{"formula": "Rh2PtIn", "sg": "P4/mmm", "case": "Cd substituting for In, 1 in 8", "xc": "PBEsol", "substitution energy [eV]": 0.83}
{"formula": "ScNi2P2", "sg": "I4/mmm", "case": "(100) surface plane, film 3.7 angstroms in thickness", "xc": "r2SCAN", "surface energy [J/m2]": 1.68}
{"formula": "Au3Sn3Bi2Sb", "sg": "P1", "xc": "r2SCAN", "density of states within about 0.4 eV of the Fermi level [states/eV per atom]": 0.439, "energy of mixing from AuSnSb and AuSnBi in the R3 structure [meV/atom]": -1.819}
{"formula": "Cu7Al3", "sg": "C2/m", "case": "(100) surface plane, film 12.8 angstroms in thickness", "xc": "PBEsol", "surface energy [J/m2]": 1.79}
{"formula": "VIr3", "sg": "P63/mmc", "case": "(0001) surface, 6.5 Å film", "xc": "r2SCAN", "computed band gap [eV]": 0.00}
{"formula": "rhombohedral Bi2Te3", "sg": "R-3m", "case": "atomically thin sheet, 1-layer-thick film", "xc": "LDA", "mean electron effective mass [m_e]": 0.09}
{"formula": "Ni7PtSn8", "sg": "P-3m1", "xc": "PBEsol", "volume [Å³/atom]": 17.2}
{"formula": "Pd2Se3", "sg": "Cmcm", "case": "atomically thin sheet, 3-layer", "xc": "HSE06+D3", "ionization energy [eV]": 5.48}
{"formula": "Y5SbBi4", "sg": "Immm", "case": "(100) surface plane, film 8.8 angstroms in thickness", "xc": "PBEsol", "density of states within about 0.2 eV of the Fermi level [states/eV per atom]": 0.280}
{"formula": "Ta2BP", "sg": "P6_3/mmc", "case": "neutral point defect P(i), 32-site supercell", "xc": "r²SCAN-L", "density of states within about 0.4 eV of the Fermi level [states/eV per atom]": 0.295}
{"formula": "HfCu4Zn", "sg": "F-43m", "case": "neutral Hf vacancy, 24-atom cell", "xc": "r2SCAN", "density of states within about 0.4 eV of the Fermi level [states/eV per atom]": 0.426}
{"formula": "Li3BrI2", "sg": "Imm2", "xc": "PET-MAD-S 1.6 (machine-learned potential)", "lowest optical phonon at the zone centre (negative if imaginary) [cm⁻¹]": 41.02}
{"formula": "SrGeF", "sg": "R-3m", "case": "(11-20) surface plane, film 4.1 angstroms in thickness", "xc": "PBEsol", "computed smallest direct gap [eV]": 0.752}
{"formula": "In2Ga2BAs5", "sg": "Cm", "xc": "PBEsol", "bulk modulus [GPa]": 69}
{"formula": "CdHg2SeTe2", "sg": "Cm", "case": "neutral point defect Cd(i), 36-site supercell", "xc": "B3LYP", "remark": "doubtful", "net spin moment of the cell [μB]": 0.000}
{"formula": "MoRu6Al5", "sg": "Immm", "xc": "r2SCAN", "formation energy [eV/atom]": -0.67}
{"formula": "TiNi5", "sg": "Cmmm", "case": "(010) surface, 21.1 Å film", "xc": "MS-PBEl", "density of states within about 0.2 eV of the Fermi level [states/eV per atom]": 1.079}
{"formula": "Sc4Ru2PdGa", "sg": "R-3m", "case": "(11-20) surface plane, film 6.8 angstroms in thickness", "xc": "PBEsol", "density of states within about 0.2 eV of the Fermi level [states/eV per atom]": 0.701}
{"formula": "M'-YTaO4", "case": "point defect Sn(Ta), 1 in every 4 substituted", "xc": "r2SCAN", "net spin moment of the cell [μB]": 1, "largest spin moment on one atom [μB]": 0.284}
{"formula": "Cs4HF3", "sg": "Pm-3m", "case": "point defect Cl(F), 1 in every 12 substituted", "xc": "vdW-DF3-opt1", "computed widest gap near the Fermi level [eV]": 2.648, "computed gap between filled and empty levels [eV]": 2.648}
{"formula": "Rb2NaAs", "sg": "P6_3/mmc", "case": "(10-10) surface plane, film 9.3 angstroms in thickness", "xc": "HSE06", "computed smallest direct gap [eV]": 0.330}
{"formula": "InGa4P4Sb", "sg": "Imm2", "xc": "PBEsol", "elastic Debye temperature [K]": 343.1}
{"formula": "BaAg2GaSn", "sg": "P4/nmm", "case": "(100) surface plane, film 11.8 angstroms in thickness", "xc": "r2SCAN", "density of states within about 0.2 eV of the Fermi level [states/eV per atom]": 0.545}
{"formula": "HgZnSSe", "sg": "Pm", "case": "(010) surface plane, film 18.1 angstroms in thickness", "xc": "r2SCAN", "surface energy [J/m2]": 0.23}